Calculated properties

crystal & symmetry & system & method & remark & result \\
\hline
α-Al2O3 & R-3c & C on Al's site, net spin 0 μB at charge +1 and 1 μB at charge 0 & DFT-r2SCAN & such values missed their lab check & emission width at 0 K (electron capture at charge +1) 0.80 eV; emission width at 0 K (hole capture at charge 0) 0.90 eV \\
SiH$_{3}$CH$_{3}$ adsorbed on a Ni/Si-terminated NiSi(111) slab already carrying 1.3 iPr-amd per nm² & - & 1.54 nm² cell, iPr-amd: N,N'-diisopropylacetamidinate & r²SCAN+rVV10//rev-vdW-DF2 & the same calculation in rev-vdW-DF2 missed its lab check on clean surfaces; an adsorbed state may be short-lived; the clean surface's cell may differ in width & change in adsorption energy from the clean surface (positive if weaker) -0.03 eV \\
a-InGaZnO (In:Ga:Zn = 3:2:1) & - & H atom (neighbours Ga at 1.69 Å (which has 4 O), In at 1.91 Å (5 O); nearest O at 2.51 and 2.60 Å) at an O vacancy with one H 6.8 Å away (charge +1; as H on metal; the missing O was bonded to 2 In, 1 Ga and 1 Zn; the metals nearest to the vacant site are Zn at 1.9 Å, In at 1.9 Å, Ga at 2.3 Å, In at 2.5 Å and In at 3.4 Å) & DFT-r2SCAN & such values missed their lab check, which had only other elements; a learned potential made the glass; includes a lasting rearrangement of the glass & quadrupole coupling C_Q of ²H 0.068 MHz; field-gradient asymmetry η 0.15 \\
Tb:HfO$_{2}$ in the antipolar Pbca phase, 12.5 cation% Tb, with compensating V_O on 3.12% of O sites & - & zero stress, one Hf$_{28}$Tb$_{4}$O$_{62}$ special quasirandom structure (SQS) & r²SCAN+rVV10 & - & mean Bader charge of Tb 2.20 e; mean Bader charge of Hf 2.72 e; mean Bader charge of O -1.37 e \\
a 5-atom Fe cluster on monolayer MoTe2 & - & lowest form found, unreacted with the surface & rev-vdW-DF2 & the same calculation in r2SCAN+rVV10 missed its lab check; rests on an intact structure that is metastable against reacting with the surface & energy to split into adsorbed clusters of 3 and 2 atoms 0.46 eV \\
O vacancy near the interface of SiO$_{2}$-on-Si(001) (structure model 3) & - & 5.7 Å into the amorphous SiO2 from interface 1, total charge 0, reaction: Si-Si + a free H atom → Si• + H-Si, or a bridge of H & LC-ωPBE & one path at one site in one model; not checked against measurements & forward barrier 0.05 eV; reverse barrier 2.25 eV; reaction energy (final less initial state) -2.20 eV \\
Si-site B at the commensurate MoSi$_{2}$(110)/TaN(0001) heterointerface, with tetragonal MoSi$_{2}$ and N-terminated TaN of WC type & - & solute occupying the most open Si site, one per 0.71 nm², surface cells matched 4:9, rotated by 0.1°, TaN strained 2.8% and 2.5% & DFT-r2SCAN & not checked against measurements; an idealized interface, with no sites tried inside the TaN & segregation energy from a substitutional site in bulk MoSi2 (negative if bound) -0.27 eV \\
surface reaction HfI$_{4}$* + SiI$_{3}$* → HfI$_{3}$* + SiI$_{4}$* on an Si-terminated (210) slab of HfSi (axes b < c < a) & - & - & rev-vdW-DF2 & this method puts whole depositions too far uphill; an adsorbate has partly split; a pose with a barely broken bond is lower & reaction energy (each species adsorbed separately) 0.43 eV \\